ordered Sn1.5Ge0.5C [No. 156]
functional: DFT (PBEsol)
density of states within about 0.2 eV of the Fermi level: 0.241 states/eV per atom

RuSiZr [No. 189], biaxial ε_∥ = -3%, (0001) plane
functional: DFT (PBE)
density of states within about 0.2 eV of the Fermi level: 0.474 states/eV per atom
energy relative to the unstrained cell: 27.97 meV/atom
mean in-plane stress, positive in tension: -9.130 GPa

Cu5Ni [No. 12]
functional: r2SCAN meta-GGA
density of states within about 0.2 eV of the Fermi level: 0.396 states/eV per atom

NaNdO6Zr2 [No. 225], P = 20 GPa
functional: LAK
density of states within about 0.2 eV of the Fermi level: 0.823 states/eV per atom
spin polarisation near the Fermi level: 92.78 %
largest spin moment on one atom: 2.924 μB

AuGa2 [I4/mcm]
functional: DFT (PBE)
density of states within about 0.2 eV of the Fermi level: 0.343 states/eV per atom

Ti3VSi4 [Pmmm], -1.5% biaxial strain in the (010) plane
functional: optB86b-vdW
density of states within about 0.2 eV of the Fermi level: 0.629 states/eV per atom

Co2RuCu [P-6m2]
functional: DFT (PBEsol)
density of states within about 0.2 eV of the Fermi level: 0.978 states/eV per atom
mean Fermi velocity: 3.157 10⁵ m/s
spin polarisation near the Fermi level: -24.49 %
largest spin moment on one atom: 1.289 μB

Hf2ZrMoN4 [P3m1], +1% biaxial strain in the (0001) plane
functional: DFT (PBEsol)
density of states within about 0.2 eV of the Fermi level: 0.394 states/eV per atom
energy relative to the unstrained cell: 2.573 meV/atom
mean in-plane stress, positive in tension: 3.802 GPa